DFT results

## orthorhombic nickel monosilicide (Pnma, no. 62), external pressure of 4.5 GPa
PBEsol results
DOS near EF (about ±0.2 eV): 0.245 states/eV per atom

## TiPd austenite
AM05 results
DOS near EF (about ±0.2 eV): 1.543 states/eV per atom
avg. Fermi velocity vF: 3.611 10⁵ m/s

## TaWC2 (P4/mmm, no. 123), -1.5% isotropic strain within the (001) plane
PBE results
DOS near EF (about ±0.2 eV): 0.389 states/eV per atom
avg. Fermi velocity vF: 8.419 10⁵ m/s

## NbMo3C2N2 (Pm)
BLYP results
DOS near EF (about ±0.2 eV): 0.285 states/eV per atom

## fluorite-type CoSi2 (Fm-3m), at 6 GPa
PBEsol results
DOS near EF (about ±0.2 eV): 0.328 states/eV per atom
avg. Fermi velocity vF: 7.720 10⁵ m/s

## TiTa (Pm-3m, no. 221)
r2SCAN results
DOS near EF (about ±0.2 eV): 1.970 states/eV per atom
avg. Fermi velocity vF: 3.768 10⁵ m/s

## AlNi (R-3m, no. 166)
PBEsol results
DOS near EF (about ±0.2 eV): 0.391 states/eV per atom
avg. Fermi velocity vF: 6.435 10⁵ m/s
unscreened plasma energy averaged over polarisation directions: 6.392 eV
basal-plane Drude plasma energy ħω_p: 5.482 eV
ωp ∥ c: 7.903 eV
direction-averaged ρλ: 9.103 10⁻¹⁶ Ω m²

## rocksalt aluminium arsenide (Fm-3m, no. 225)
LDA results
DOS near EF (about ±0.2 eV): 0.391 states/eV per atom
avg. Fermi velocity vF: 7.551 10⁵ m/s
shear modulus (VRH average): 36.76 GPa
aggregate Young's modulus Y (VRH): 97.40 GPa
relative energy vs. the sphalerite-type polymorph: 207.7 meV/atom
experiment: AlAs (F-43m): shear modulus 44 GPa, Young's modulus 116 GPa

## Si2VMo2N5 (R3m, no. 160), [0001] axis strained uniaxially by +1.5%
LDA results
DOS near EF (about ±0.2 eV): 0.419 states/eV per atom

## Au3AgIn (P3m1, no. 156), +2% isotropic strain within the (0001) plane
LDA results
DOS near EF (about ±0.2 eV): 0.312 states/eV per atom
strain-induced change in total energy: 8.781 meV/atom
average in-plane stress (σxx + σyy)/2 (tensile > 0): 3.736 GPa

## Sn2CGe (P-4m2, no. 115)
PBEsol+SOC results
DOS near EF (about ±0.2 eV): 0.171 states/eV per atom
avg. Fermi velocity vF: 3.617 10⁵ m/s

## PdNiGe2 (Pmn21, no. 31)
PBE results
DOS near EF (about ±0.2 eV): 0.272 states/eV per atom